{"compound": "the reaction Ir(Me-amd)* → Ir* + Me-amd* on Ir(111)", "system": "Me-amd: N,N'-dimethylacetamidinate", "method": "rev-vdW-DF2", "TS Ir···N distance (bond cleavage) [Å]": 2.60, "magnitude of the TS imaginary frequency with the slab atoms held fixed [cm-1]": 46, "q_Bader(ads) at the TS [e]": -0.26, "ΔZPE‡ (forward) [eV]": 0.02}